With r2SCAN+rVV10, we obtain for K₃NaIn₂Br₆ [C2/m] a closest Na–Br contact distance of 3.07 Å, a closest K–Br contact distance of 3.20 Å and a closest In–Br contact distance of 3.26 Å. With r²SCAN, we obtain for ErCoGe [Pnma] a closest Co–Ge contact distance of 2.44 Å and a closest Er–Co contact distance of 2.82 Å. With r²SCAN, we obtain for Gd₃Co₄Ge₁₃ [Pm3̄n] a closest Co–Ge contact distance of 2.39 Å, a Ge–Ge nearest-neighbor distance of 2.68 Å and a closest Gd–Ge contact distance of 3.07 Å. With r²SCAN, we obtain for Sc₅Ga₄Al [P4/mmm] a closest Sc–Ga contact distance of 2.88 Å and a closest Sc–Al contact distance of 2.92 Å. Calculations on Na₂AgCeCl₈ [P1̄] with r2SCAN+rVV10 yield a closest Ag–Cl contact distance of 2.42 Å, a closest Ce–Cl contact distance of 2.59 Å and a closest Na–Cl contact distance of 2.71 Å. Calculations on Ni₃VSb₂(PO₄)₆ [R3] with r2SCAN+U yield a closest P–O contact distance of 1.48 Å, a closest V–O contact distance of 1.83 Å, a closest Ni–O contact distance of 1.91 Å and a closest Sb–O contact distance of 2.03 Å. Calculations on ScZrRu [Ima2] with r²SCAN yield a closest Zr–Ru contact distance of 2.71 Å and a closest Sc–Ru contact distance of 2.75 Å. Calculations on C₅H₉Cl₂O₃V [C2/c] with r2SCAN+rVV10 yield a closest H–C contact distance of 1.09 Å, a closest C–O contact distance of 1.41 Å, a closest V–O contact distance of 1.58 Å and a closest V–Cl contact distance of 2.23 Å. Calculations on C₈H₂₄N₄O₂₀P₄ [P1̄] with r2SCAN+rVV10 yield a closest H–O contact distance of 1.01 Å, a closest H–N contact distance of 1.03 Å, a closest C–H contact distance of 1.09 Å, a closest C–O contact distance of 1.22 Å and a closest P–O contact distance of 1.48 Å. Calculations on C24H26N4O4 [P-1] with r2SCAN+rVV10 yield a closest C–H contact distance of 1.08 Å, a closest C–N contact distance of 1.30 Å, a closest C–O contact distance of 1.35 Å and a C–C nearest-neighbor distance of 1.38 Å. Calculations on K₃BiO₃ [I4̄3m] with r²SCAN yield a closest Bi–O contact distance of 2.08 Å and a closest K–O contact distance of 2.68 Å. Calculations on Na₂MnFe₂(PO₄)₃ [C2/c] with r2SCAN+U yield a closest P–O contact distance of 1.53 Å, a closest Fe–O contact distance of 1.96 Å, a closest Mn–O contact distance of 2.19 Å and a closest Na–O contact distance of 2.33 Å. Calculations on MoNi₃P₂ [Pmc2₁] with r²SCAN yield a closest Ni–P contact distance of 2.14 Å and a closest Mo–P contact distance of 2.39 Å. Calculations on Sc₂Zn₇ [Cmcm] with r²SCAN yield a Zn–Zn nearest-neighbor distance of 2.49 Å and a closest Sc–Zn contact distance of 2.93 Å. With r²SCAN, we obtain for SrAgAl [P21/c] a closest Ag–Al contact distance of 2.60 Å and a closest Sr–Ag contact distance of 3.15 Å. Calculations on Ag₂MnGaS₄ [I4̄] with r²SCAN yield a closest Ga–S contact distance of 2.28 Å, a closest Mn–S contact distance of 2.34 Å and a closest Ag–S contact distance of 2.52 Å. With r²SCAN, we obtain for K3LiIr2O9 [P63/mmc] a closest Ir–O contact distance of 1.81 Å, a closest Li–O contact distance of 2.11 Å and a closest K–O contact distance of 2.85 Å. Calculations on Fe₃Al₄ [C2/m] with r²SCAN yield a closest Fe–Al contact distance of 2.42 Å and a Fe–Fe nearest-neighbor distance of 2.50 Å. Calculations on BaSrAsCl [R3m] with r2SCAN+rVV10 yield a closest Sr–As contact distance of 3.08 Å, a closest Ba–As contact distance of 3.19 Å and a closest Sr–Cl contact distance of 3.25 Å. With r²SCAN, we obtain for LaRh₆GeSb₃ [P6̄m2] a closest Rh–Ge contact distance of 2.53 Å, a closest Rh–Sb contact distance of 2.60 Å and a closest La–Sb contact distance of 3.21 Å. With r²SCAN, we obtain for Sr₁₂Au₅N₂ [C2/m] a closest Sr–N contact distance of 2.61 Å and a closest Sr–Au contact distance of 3.15 Å. Calculations on CaMgAg₂ [P4/mmm] with r²SCAN yield a closest Mg–Ag contact distance of 2.89 Å and a closest Ca–Ag contact distance of 3.19 Å. Calculations on Fe2(C2O4)(HPO4)2·2H2O [P-1] with r2SCAN+U+rVV10 yield a closest H–O contact distance of 0.98 Å, a closest C–O contact distance of 1.25 Å, a closest P–O contact distance of 1.51 Å and a closest Fe–O contact distance of 1.90 Å. Calculations on Mg₅Ag₃In [P6₃/mcm] with r²SCAN yield a closest Mg–Ag contact distance of 2.72 Å, an In–In nearest-neighbor distance of 2.96 Å and a Mg–Mg nearest-neighbor distance of 2.96 Å.